Computed values

Crystal; Symmetry; Case; Theory; Remark; Result
gas-phase electron–TiF2Cl2 collision process yielding the TiF2Cl⁺ fragment ion, a neutral Cl atom and 2 free electrons; -; -; r2SCAN-D4//ωB97X-D3(BJ); not checked against measurements; 0 K thermochemical limit for the reaction 13.21 eV
B3 AlAs; -; Ge replacing As (Ge_{As}), in the q = -1 charge state; DFT (PBEsol); -; diagonal element of the isotropic on-site force-constant matrix of Ge 11.2 eV/Å²
Cu substituting for Ru in amorphous Ru70Ta30; -; sample mean, one value per site; PBEsol on r2SCAN geometries; "not checked against measurements; a learned potential made the glass"; site-substitution energy against elemental bulk Cu and Ru 0.31 eV
pair of neutral H and F atoms in vacuum; -; lowest electronic state found, positive when F carries the partial positive charge; scalar-relativistic r2SCAN; -; "dipole moment at R = 0.25 Å -0.87 D; dipole moment at R = 0.3 Å -0.97 D; dipole moment at R = 0.35 Å -1.04 D; dipole moment at R = 0.4 Å -1.10 D; dipole moment at R = 0.45 Å -1.16 D; dipole moment at R = 0.5 Å -1.22 D"
amorphous In-Ga-Zn oxide (In:Ga:Zn = 2:3:1); -; "In atom (bonded to 6 O; 3.04 Å from the defect) at interstitial H (charge -1; as a hydroxyl; nearest metals Zn at 2.5 Å, Ga at 2.6 Å, In at 2.8 Å, In at 2.9 Å and In at 3.0 Å)"; HSE06 on r2SCAN geometries; "such values missed their lab check, which had only other elements; a learned potential made the glass; metals trap two of the electrons, and in HSE06 such forms are almost never as stable as charge +1; includes a lasting rearrangement of the glass"; indium-115 quadrupolar coupling C_Q -207 MHz
SiH4 adsorbed on β-Si3N4(0001) with 6.0 Si-H and 6.0 NH per nm²; -; coverage 0.67 per nm², intact; r2SCAN+rVV10; not checked against measurements; adsorption energy, defined as E(adsorbate/surface) − E(surface) − E(free adsorbate) -0.22 eV
the gas-phase ion-pair formation e⁻ + Ru(dmae)2 → Ru(dmae)⁺ + dmae⁻ + e⁻; -; dmae: 2-dimethylaminoethoxo; PBE0-D3(BJ)//ωB97X-D3(BJ); "not checked against measurements; a ground state's spin is unsure"; 0 K thermochemical limit for the reaction 8.99 eV
amorphous SiO2 surface with an OH density of 4.1 nm⁻²; -; "reaction O-H* + Hf(NMe2)4 → O-Hf(NMe2)3* + HNMe2 (Hf(NMe2)4 = tetrakis(dimethylamido)hafnium) at a full inhibitor layer of benzotriazole (bound by benzotriazole + OH* → C6H4N3* + H2O; 2.1 per nm²), in-plane cell area 1.45 nm², pressure of the gas 10 Pa"; transition-state theory on ωB97M-V//r2SCAN+rVV10; "not checked against measurements; one patch of a glass that a learned potential made; the slab has a lower form; with estimated vibrations"; "Arrhenius Ea of the reaction from the adsorbed state at 250 °C 0.38 eV; decadic logarithm of the rate coefficient in s⁻¹ for reaction out of the adsorbed state at 250 °C 6.9; log10(k_−1/s⁻¹) for the reverse step at 250 °C -3.4; kB T² d ln k_des/dT for the gaseous product at 250 °C 0.62 eV; decadic logarithm of the rate constant for release of the gaseous product from the surface in s⁻¹ at 250 °C 10.2; decadic logarithm of the reaction probability per incident molecule at 250 °C -3.6"
Cu; Fm-3m; free-standing 1.24 nm thick (111) film, 6 atomic layers, with 9 H atoms/nm² adsorbed in an ordered layer on the top face; PBEsol on rescaled r2SCAN geometries; not checked against measurements; adsorption energy per H atom relative to ½ H2 (negative = bound, no ZPE) -0.37 eV
one additional C atom incorporated in an amorphous Ta36Si14N50 matrix; -; in one cell, at the highest saddle of the easiest endless path, with nearby atoms N 1.37, Ta 2.05, Ta 2.15, Ta 2.43 Å away, without zero-point energy; PBEsol on rescaled r2SCAN geometries; "not checked against measurements; for H in metallic glasses such barriers are mostly above the measured ones; a learned potential made the glass"; "activation energy of permeation (per atom, from diamond) 3.34 eV; diffusion energy barrier 2.83 eV"
amorphous mixed oxide of indium, gallium and zinc in the atomic proportions 4:2:3; -; "O atom (bonded to 1 In, 1 Ga and 2 Zn; 3.14 Å from the defect) at an O vacancy (charge 0; the missing O was bonded to 2 In and 2 Ga; nearest metals Ga at 1.5 Å, Ga at 1.9 Å, In at 2.4 Å, In at 2.5 Å and Zn at 3.5 Å)"; DFT (r2SCAN); "such values missed their lab check; a learned potential made the glass; it may ionize in a larger cell"; "C_Q (e²qQ/h) of ¹⁷O 4.04 MHz; electric-field-gradient (EFG) asymmetry η 0.34"
the reaction Me-amd* + N2H4* → HMe-amd* + NH2NH* on Ir(111); -; HMe-amd: N,N'-dimethylacetamidine, Me-amd: N,N'-dimethylacetamidinate; r2SCAN+rVV10//rev-vdW-DF2; not checked against measurements; ΔE_rxn (species adsorbed separately) -0.24 eV
third transition state for Si–N bond cleavage by aqueous H2SO4 in the silicon nitride cluster model Si(NH2)3-NHSiH3; -; "3 further explicit waters, etchant at 1 mol/L, its parts already together, associative path; at this point: H transfer"; B3LYP-D4/C-PCM; -; "interatomic distance r(Si-N) for the bond to the departing group 1.726 angstrom; unsigned wavenumber of the imaginary mode 318 cm⁻¹"
H migration toward the interior of Al3Sc at its Al/Sc-terminated (111) facet; -; the most weakly bound atom of an adsorbed layer of 10.3 H atoms/nm² (9 per cell), with the others left on the surface, from its most stable site on the surface to that up to 2.15 Å deep, no tunneling; BEEF-vdW + harmonic transition-state theory on rescaled rev-vdW-DF2 geometries and vibrations; "not checked against measurements; the saddle leads to a state with another adatom moved"; "rate constant at 200 °C expressed as log₁₀(k/s⁻¹) 6.2; rate constant at 300 °C expressed as log₁₀(k/s⁻¹) 7.4; rate constant at 400 °C expressed as log₁₀(k/s⁻¹) 8.3"
3-atom Ag cluster on the bare GaN(10-10) surface; -; most stable horizontal arrangement; r2SCAN+rVV10; -; "d_min(Ag-Ag) in the cluster 2.68 angstrom; min. distance to a surface nitrogen atom 2.27 angstrom; cluster net charge from Bader analysis 0.30 e; Σm_Hirshfeld over the cluster atoms (spin only) 0.5 Bohr magnetons; E_adh, frozen free-cluster reference (positive = bound) 3.97 eV"
α-Al2O3 (surface orientation (0001), no adsorbates); -; ordered monolayer of the carboxylic acid C3H6O2 (R-COOH → RCOO* + H*, R = ethyl, H* on a surface anion), areal density 3.41 nm⁻², 2-molecule supercell; r2SCAN+rVV10 on rev-vdW-DF2 geometries; "this kind of calculation missed its lab check; such changes were mostly too negative; a surface atom has sunk, which raises the work function, and another form may be as low"; work function change upon coating (vacuum level shift, no band bending) 0.44 eV